DFT results

With r2SCAN, we obtain for hexagonal La₂Au₃Ga₆ in No. 189 a shortest Ga–Ga distance of 2.56 Å, a distance between the nearest gold and gallium atoms of 2.57 Å and a distance between the nearest lanthanum and gold atoms of 3.32 Å.
Calculations on cubic LuScNi₄ in No. 216 with r2SCAN yield a shortest Ni–Ni distance of 2.45 Å, a distance between the nearest lutetium and nickel atoms of 2.87 Å and a distance between the nearest scandium and nickel atoms of 2.87 Å.
With r2SCAN+rVV10, we obtain for monoclinic K₃Ce₂HfS₆ in No. 12 a distance between the nearest hafnium and sulfur atoms of 2.61 Å, a distance between the nearest cerium and sulfur atoms of 2.86 Å and a distance between the nearest potassium and sulfur atoms of 3.10 Å.
Calculations on monoclinic NaLiCeS₃ in No. 11 with r2SCAN yield a distance between the nearest lithium and sulfur atoms of 2.58 Å, a distance between the nearest cerium and sulfur atoms of 2.59 Å and a distance between the nearest sodium and sulfur atoms of 2.82 Å.
Calculations on Na2InNpSe4 in P2/m with r2SCAN+rVV10 yield a distance between the nearest indium and selenium atoms of 2.80 Å, a distance between the nearest neptunium and selenium atoms of 2.90 Å and a distance between the nearest sodium and selenium atoms of 2.96 Å.
Calculations on monoclinic LaY₃Ti₄O₁₂ in No. 6 with r2SCAN+U yield a distance between the nearest titanium and oxygen atoms of 2.02 Å, a distance between the nearest yttrium and oxygen atoms of 2.24 Å and a distance between the nearest lanthanum and oxygen atoms of 2.37 Å.
Calculations on tetragonal Mn₂Co in No. 139 with r2SCAN yield a distance between the nearest manganese and cobalt atoms of 2.51 Å.
Calculations on orthorhombic Co₂TaTe₂ in No. 62 with r2SCAN+rVV10 yield a shortest Co–Co distance of 2.54 Å, a distance between the nearest cobalt and tantalum atoms of 2.55 Å and a distance between the nearest cobalt and tellurium atoms of 2.57 Å.
Calculations on orthorhombic Sc₂Ga₃ in No. 63 with r2SCAN yield a shortest Ga–Ga distance of 2.44 Å and a distance between the nearest scandium and gallium atoms of 2.85 Å.
With r2SCAN, we obtain for Ba(OH)F in Pmn21 a distance between the nearest oxygen and hydrogen atoms of 0.97 Å, a distance between the nearest hydrogen and fluorine atoms of 1.89 Å and a distance between the nearest barium and fluorine atoms of 2.64 Å.
With r2SCAN, we obtain for monoclinic Sr₄AgSn in No. 15 a distance between the nearest strontium and silver atoms of 3.22 Å and a distance between the nearest strontium and tin atoms of 3.39 Å.
Calculations on Sr3Ir2Ga9 in Immm with r2SCAN yield a distance between the nearest iridium and gallium atoms of 2.50 Å, a shortest Ga–Ga distance of 2.67 Å and a distance between the nearest strontium and gallium atoms of 3.16 Å.
With r2SCAN, we obtain for cubic TaMn₄Zn in No. 216 a shortest Mn–Mn distance of 2.39 Å, a distance between the nearest manganese and zinc atoms of 2.83 Å and a distance between the nearest tantalum and manganese atoms of 2.84 Å.
With r2SCAN, we obtain for monoclinic CsNaBe₂F₆ in No. 15 a distance between the nearest beryllium and fluorine atoms of 1.51 Å, a distance between the nearest sodium and fluorine atoms of 2.26 Å and a distance between the nearest cesium and fluorine atoms of 2.94 Å.
Calculations on Ni2AlO4 in Imma with r2SCAN+U yield a distance between the nearest aluminum and oxygen atoms of 1.89 Å and a distance between the nearest nickel and oxygen atoms of 1.91 Å.
With r2SCAN, we obtain for monoclinic Ti₇Rh₄Ir₂B₈ in No. 6 a shortest B–B distance of 1.78 Å, a distance between the nearest rhodium and boron atoms of 2.22 Å, a distance between the nearest iridium and boron atoms of 2.23 Å and a distance between the nearest titanium and boron atoms of 2.34 Å.
With r2SCAN, we obtain for rhombohedral Ti₄V₉ in No. 166 a shortest V–V distance of 2.42 Å, a shortest Ti–Ti distance of 2.81 Å and a distance between the nearest titanium and vanadium atoms of 2.86 Å.
With r2SCAN, we obtain for tetragonal Ta₃RhIr₂ in No. 123 a distance between the nearest tantalum and iridium atoms of 2.78 Å and a distance between the nearest tantalum and rhodium atoms of 2.79 Å.
Calculations on monoclinic TiTa₃Nb₆ in No. 11 with r2SCAN yield a shortest Nb–Nb distance of 2.80 Å, a distance between the nearest tantalum and niobium atoms of 2.81 Å and a distance between the nearest titanium and niobium atoms of 2.83 Å.
Calculations on SrAu9Bi2 in R-3m with r2SCAN yield a shortest Au–Au distance of 2.81 Å, a distance between the nearest gold and bismuth atoms of 3.25 Å and a distance between the nearest strontium and gold atoms of 3.27 Å.
With r2SCAN, we obtain for triclinic Ta₇(P₂O₇)₈ in No. 2 a distance between the nearest phosphorus and oxygen atoms of 1.44 Å and a distance between the nearest tantalum and oxygen atoms of 1.93 Å.
Calculations on triclinic NaAcP₂S₆ in No. 2 with r2SCAN yield a distance between the nearest phosphorus and sulfur atoms of 2.01 Å, a distance between the nearest sodium and sulfur atoms of 2.85 Å and a distance between the nearest actinium and sulfur atoms of 3.03 Å.
Calculations on rhombohedral CaCu₄P₂ in No. 166 with r2SCAN yield a distance between the nearest copper and phosphorus atoms of 2.33 Å and a distance between the nearest calcium and phosphorus atoms of 2.98 Å.
Calculations on tetragonal CaCu₈Sb₄ in No. 87 with r2SCAN yield a shortest Cu–Cu distance of 2.54 Å, a distance between the nearest copper and antimony atoms of 2.64 Å and a distance between the nearest calcium and antimony atoms of 3.34 Å.
Calculations on tetragonal holmium digermanate in No. 92 with r2SCAN yield a distance between the nearest germanium and oxygen atoms of 1.74 Å and a distance between the nearest holmium and oxygen atoms of 2.21 Å.
With r2SCAN, we obtain for monoclinic Pd₄Pt₃Cu₂ in No. 12 a distance between the nearest palladium and copper atoms of 2.64 Å, a distance between the nearest platinum and copper atoms of 2.64 Å, a shortest Pt–Pt distance of 2.68 Å and a distance between the nearest palladium and platinum atoms of 2.69 Å.
With r2SCAN, we obtain for tetragonal Ti₁₀CrSb₅ in No. 97 a distance between the nearest chromium and antimony atoms of 2.64 Å, a shortest Ti–Ti distance of 2.64 Å, a distance between the nearest titanium and chromium atoms of 2.74 Å and a distance between the nearest titanium and antimony atoms of 2.76 Å.
With r2SCAN, we obtain for monoclinic Gd₂RuSi₂ in No. 12 a distance between the nearest ruthenium and silicon atoms of 2.38 Å and a distance between the nearest gadolinium and silicon atoms of 2.94 Å.
With r2SCAN, we obtain for tetragonal VWMo in No. 107 a distance between the nearest vanadium and molybdenum atoms of 2.67 Å and a distance between the nearest vanadium and tungsten atoms of 2.68 Å.
With r2SCAN+rVV10, we obtain for tetragonal K₂ZnSiTe₄ in No. 121 a distance between the nearest silicon and tellurium atoms of 2.54 Å, a distance between the nearest zinc and tellurium atoms of 2.69 Å and a shortest K–K distance of 3.45 Å.
With r2SCAN, we obtain for monoclinic La₈MgCo₂ in No. 12 a distance between the nearest lanthanum and cobalt atoms of 2.64 Å and a distance between the nearest magnesium and cobalt atoms of 2.88 Å.
Calculations on monoclinic Sr₄Ca₃Pd₂ in No. 12 with r2SCAN yield a distance between the nearest calcium and palladium atoms of 2.92 Å, a distance between the nearest strontium and palladium atoms of 3.11 Å and a distance between the nearest strontium and calcium atoms of 3.81 Å.